Simulation summary

[ωB97M-V/SMD//B3LYP-D4 with 12 explicit outer waters and a learned potential's vibrations] aqueous conversion of [Ta(H3SiO4)2(OH)3(H2O)] (octahedral, singlet, ligand bound by 2 O, protonated at O ×6) to [TaO(H3SiO4)2(OH)(H2O)2] (octahedral, singlet, ligand bound by 2 O, protonated at O ×6), balanced by liquid water; ligand, in any protonation state: silicate (remark: not checked against measurements; unsure by about 10 kJ/mol): standard Gibbs energy change (ΔG°, 25 °C) = 8.0 kJ mol⁻¹
[r²SCAN] wurtzite ZnO:Ge with 4.17% cation-site substitution and 4.17% of cation sites vacant for charge compensation, zero stress, one Zn44Ge2O48 special quasirandom structure (SQS), single-domain (remark: not checked against measurements): elastic stiffness coefficient c11 (Voigt notation) = 182 GPa, elastic stiffness coefficient c12 (Voigt notation) = 107 GPa, elastic stiffness coefficient c13 (Voigt notation) = 94 GPa, elastic stiffness coefficient c33 (Voigt notation) = 192 GPa, elastic stiffness coefficient c44 (Voigt notation) = 36 GPa
[HSE06 on r2SCAN geometries] ZnS (F-43m), antiphase boundary on (110), slid off the ideal structure parallel to the fault plane, biaxially compressed by 2% in that plane (remark: not checked against measurements): fault energy per unit area = 2700 mJ/m²
[r2SCAN+rVV10] Si2H6 adsorbed on hydroxylated anatase TiO2(001), with 4.7 terminal OH per nm², coverage 0.78 per nm², reacted: split into SiH4 (unbound) and SiH2 (on O), 1 Si-Si and 1 Si-H bonds opened and 1 Si-H bond formed (remark: not checked against measurements; electrons probably enter the slab's conduction band, so it's sensitive to the cell and method; the real surface's reconstruction is left out; other products may be lower): E_ads for reactive adsorption from the gas phase (negative if exothermic) = -1.94 eV
[transition-state theory on rev-vdW-DF2//r2SCAN+rVV10] bare Ru(0001), tricarbonyl(trimethylenemethane)ruthenium adsorbed on a full inhibitor layer of 1-hexyne (bound by BuCCH → C6H9* + ½ H2; 6.3 per nm²), 1.57 nm² cell, gas at 10 Pa (remark: not checked against measurements; with estimated vibrations): log10 θ_mol,eq (fractional, non-reactive) at 250 °C = -11.5
[transition-state theory on rev-vdW-DF2//r2SCAN+rVV10 (no better than guessing on published processes)] bare Co(0001) versus methylated amorphous SiO2 (a model of SiOCH), with 2.8 Si-CH3 and 1.4 OH per nm², initial uptake of bis(ethylcyclopentadienyl)ruthenium with no inhibitor, partial pressure of the precursor: 10 Pa (remark: this method missed its lab check on sticking probabilities; first steps on ideal surfaces, not a film's selectivity; one patch of a glass that a learned potential made; the limits are for a further step that takes 1 s or no time; the slab may have a lower form; this approach missed its lab check on selectivity; uptake on Co(0001) may be too high; uptake on SiOCH may be too high): lower bound on the orders of magnitude by which uptake is faster on Co(0001) than on SiOCH at 150 °C = 18.7, upper end of the range of log10(rate on Co(0001) / rate on SiOCH) for uptake at 150 °C = 21.6
[a mean-field microkinetic model on optB88-vdW//rev-vdW-DF2 (worse than guessing on published processes)] thermal ALD of Ni2Si on Ni-terminated δ-Ni2Si(100) (axes b < a < c) from Ni(iPr-amd)2, then Si3H8, doses: 10 Pa for 2 s then 100 Pa for 10 s, with 5 s purges, iPr-amd: N,N'-diisopropylacetamidinate (remark: this model missed its lab check; growth from the precursor alone may be false; the model has no sink for the precursor's carbon, so any that stays limits growth; saturation is unsure, as dense layers rebuild the surface; no growth of Ni2Si, with solid C favoured; that may be false, as this functional puts deposition too far uphill): net per-cycle Ni growth at 100 °C = 0.15 atoms/nm², net per-cycle Si growth at 100 °C = 0.30 atoms/nm²
[transition-state theory on rev-vdW-DF2//r2SCAN+rVV10] clean TiN (100) facet, bis(ethylcyclopentadienyl)ruthenium adsorbed on a full inhibitor layer of benzenethiol (bound by PhSH → C6H5S* + ½ H2; 2.8 per nm²), less one molecule per cell,, lateral cell area: 1.78 nm² (remark: not checked against measurements; its electronic state is in doubt; with estimated vibrations): activation energy for molecular desorption from the Arrhenius equation at 250 °C = 0.67 eV, 150 °C rate constant for desorption as the intact molecule, as log10(k/s⁻¹) = 10.2, 250 °C rate constant for desorption as the intact molecule, as log10(k/s⁻¹) = 11.8, 350 °C rate constant for desorption as the intact molecule, as log10(k/s⁻¹) = 12.8
[ωB97M-V//ωB97X-D3(BJ)] the gas-phase dissociative ionization e⁻ + FeCpEt(CO) → FeCpEt + CO⁺ + 2 e⁻ (remark: not checked against measurements; a ground state's spin is unsure): thermochemical threshold at 0 K = 14.85 eV
[LC-ωPBE-D3(BJ)/SMD//B3LYP-D4] aqueous cleavage of the Ge-Ge bond of GeH2(GeH3)-GeH3 (a cluster model of germanium) by water (helped by F⁻), 1 M etchant, +3 explicit H2O, direct reaction, no adduct formed (remark: this method missed its lab check; ωB97M-V's barriers for Ge and SiGe are far above those from measured etch rates): Gibbs free energy of activation ΔG‡ at 25 °C for the greatest climb from the reactants or any previously reached minimum = 162.2 kJ mol⁻¹, log10 of the per-bond transition state theory rate in s⁻¹ at 25 °C in 1 M etchant = -15.6
[r²SCAN] Cl in place of O in the a-HfO2 stack between TiN(001) electrodes, with an added 5.2 O/nm², N = 8.6×10¹³ cm⁻², a-HfO2 site coordinated to 4 Hf, 9.6 Å from the electrode's outermost plane at interface 1 (remark: one site in one model): q at EF of the electrode = 1 e, ΔN_Bader of the electrode due to the defect (positive for electrons gained) = 0.34, Bader charge on Cl = -0.70 e, d_min of the Cl atom (bond to Hf) = 2.47 Å
[r²SCAN] amorphous In-Zn mixed oxide with a molar In-to-Zn ratio of 1:5, Zn atom (bonded to 5 O; 3.91 Å from the defect) at an O vacancy (charge 0; the missing O was bonded to 4 Zn; nearest metals Zn at 1.5 Å, Zn at 1.8 Å, Zn at 2.0 Å, Zn at 2.4 Å and Zn at 3.2 Å) (remark: not checked against measurements; a learned potential made the glass; with the core hole its sign may differ): Zn 1s binding energy shift without final-state effects, relative to the Zn average in the defect-free film = -0.16 eV, Zn 1s binding energy shift in the initial-state approximation, relative to the same atom without the defect = 0.03 eV
[HSE] BN (F-43m), O on N's site, net spin 0 μB at charge +1 and 1 μB at charge 0 (remark: one charge is never the lowest (negative U); such energies were too low in their lab check): optical ionization energy (vertical) for electron detrapping from charge 0 = 1.38 eV, classical (Franck-Condon) emission energy for radiative hole capture at charge 0 = 4.41 eV
[r²SCAN] the bcc Mo(110) / 7 atomic planes of N-terminated rock-salt TiN(111) / bcc Mo(110) junction, listed from the bottom up, matched at 10:9:10 surface cells, strained by up to 0.9%, close-packed rows parallel (remark: an idealized interface): Bader charge per area on the lower Mo (positive = electron loss) = 9.8 e/nm², electrons lost per unit area by the TiN (Bader analysis, negative if gained) = -19.6 e/nm², Bader charge per area on the upper Mo (positive = electron loss) = 9.8 e/nm²
[PBEsol on r2SCAN geometries] HfN (Fm-3m), migration of the ruthenium interstitial (remark: not checked against measurements; sensitive to the numerical settings): migration barrier in all three dimensions = 0.32 eV, solution energy at the highest saddle point, relative to bulk Ru = 9.84 eV, direct interstitial hopping barrier (no intermediate substitutional configuration) = 0.32 eV
[CCSD(T)//PBE0-D3(BJ)] gas-phase reaction AlH2F → AlF + H2 (remark: not checked against measurements): ΔHr(T = 298 K) = 58.8 kJ mol⁻¹